Simulation summary

[GGA-PBEsol] Au8CuGe2 (C2/m, monoclinic), neutral copper self-interstitial, 33-atom supercell (remark: doubtful: the cells may differ in a second way, such as a distortion that only some of them made, so their differences needn't come from the stated change): DOS within ~0.4 eV of E_F = 0.311 states/eV per atom
[r²SCAN] HfZrIrW3 (R3m, rhombohedral): ΔH_f = -0.31 eV per atom
[r²SCAN] LiSrCrF6 (P312, trigonal): cell length a = 5.144 Å, unit-cell parameter c = 5.233 Å
[GGA-PBEsol] K2CaSnO4 (P2/m, monoclinic), neutral potassium on the calcium site, 32-atom supercell: net spin magnetisation per cell = 1 Bohr magnetons, largest single-site spin moment (m_max) = 0.148 Bohr magnetons
[MS0] Bi3InS6 (Cm, monoclinic), silicon-for-bismuth substitution (site 3 of 3), 1-in-9 replacement (remark: doubtful: it includes the strain energy of another functional's geometry): substitutional energy = 0.68 eV
[r2SCAN+D3(BJ)] RuI3 (P-31m), sheet, 2 layers: mean NN distance = 2.679 Å, height difference Δz between the highest and lowest atoms = 9.599 Å, average interlayer spacing = 6.541 Å
[LDA] InAlPSb(11-20) surface (R3m, rhombohedral), film thickness 10.5 Å (remark: doubtful: it includes the strain energy of another functional's geometry): γ_surf = 0.43 J/m^2
[r²SCAN] Sr3B2O6 (R-3c), Si substituting for B, 1 in 8: calculated largest gap near E_F = 2.494 eV, calculated E_gap (HOMO-LUMO) = 1.706 eV
[GGA-PBEsol] skutterudite EuFe4Sb12, neutral iron on the antimony site, 34-atom supercell, referenced to the pure elements (remark: not the ground state; doubtful): formation energy E_f = 2.29 eV
[SCAN] NbSn2PtTe7Se (Pm, monoclinic): DOS within ~0.4 eV of E_F = 0.453 states/eV per atom
[MACE-MPA-0+D3(BJ) (machine-learned potential)] H4Hg2N2BrCl (Pmm2, orthorhombic): ΔH_f = -0.48 eV per atom
[HSE06] In4Ga2AlP7 (R3m, rhombohedral): calculated largest gap near E_F = 1.576 eV, calculated E_gap (HOMO-LUMO) = 1.576 eV
[r²SCAN] Ca5Au4In (P4/mmm, tetragonal): DOS within ~0.2 eV of E_F = 0.574 states/eV per atom
[HISS+SOC] CaMg5Se6(010) surface (C2/m, monoclinic), film thickness 5.9 Å: IP = 5.28 eV
[r²SCAN] MnGaGe (I4/mmm): DOS within ~0.4 eV of E_F = 0.484 states/eV per atom, near-E_F spin polarization = -18.74 %, largest single-site spin moment (m_max) = 3.291 Bohr magnetons; vs observed: MnGaGe (Cu2Sb type, P4/nmm): ordered moment = 1.66 μB (for Mn, M(I) site)
[r2SCAN+rVV10] CdSnSCl2 (Cmcm, orthorhombic), nanosheet, N = 2 layers: mean NN distance = 2.628 Å, height difference Δz between the highest and lowest atoms = 11.45 Å, average interlayer spacing = 6.481 Å
[HSE06] TiSn3S4Te4 (Cm), neutral S-on-Sn antisite (next to 3 S and 3 Te), 24-atom cell, from the pure elements (remark: doubtful: it includes the strain energy of another functional's geometry): formation energy E_f = 1.29 eV
[LDA+U] NpSeO5, scandium-for-neptunium substitution in a sheet, 1-in-4 replacement: IP = 7.73 eV
[vdW-DF3-opt2] Si3C2Ge (Cm, monoclinic): calculated band-gap energy = 0.00 eV
[GGA-PBEsol] Hf2Ir(001) surface (I4/mmm, tetragonal), film thickness 5.2 Å (remark: doubtful): workfunction = 3.70 eV
[HSE06] BaO2F (R3m, rhombohedral), neutral fluorine-site vacancy, 32-atom supercell, referenced to the pure elements (remark: doubtful: it includes the strain energy of another functional's geometry): formation energy E_f = 0.13 eV
[WC] In3GaAs2Sb2 (Amm2, orthorhombic): ΔH_f = -0.12 eV per atom
[HSE06] CsCdAs, (100) film, about 9 Å thick (on the ordered crystal's own axes): IP = 3.13 eV
[r2SCAN+rVV10] Cs2Pt2NiSe4(110) surface (Fmmm, orthorhombic), film thickness 5.7 Å: electron affinity = 3.38 eV
[r2SCAN+D4+SOC] La7Bi3N2 (Cmmm): calculated band-gap energy = 0.00 eV
[LDA] Ru9Zn7Sb8 (Fm-3m, cubic), tin-for-antimony substitution (4-fold site), 1-in-8 replacement: DOS within ~0.4 eV of E_F = 0.732 states/eV per atom
[HSE06] MnAl2Ge(001) surface (Cmcm, orthorhombic), film thickness 3.9 Å (remark: doubtful: it includes the strain energy of another functional's geometry): γ_surf = 1.49 J/m^2
[HSE06+D3(BJ)] WMo3ReS10 (Cm, monoclinic), nanosheet, thickness 1 layer: workfunction = 4.24 eV
[rVV10] Pt3TeSSe4 (P3m1), Bi substituting for Se (site 4 of 4), 1 in 16: substitutional energy = 0.13 eV
[r²SCAN] Hf5MoN6(10-10) surface (P-62m, hexagonal), film thickness 13.8 Å: workfunction = 3.91 eV
[HISS] KPrO2(11-20) surface (R-3m, rhombohedral), film thickness 3.6 Å: magnetic moment = 0.50 μB/atom
[HSE06] KCdFCl2 (P21/m, monoclinic): ΔH_f = -1.89 eV per atom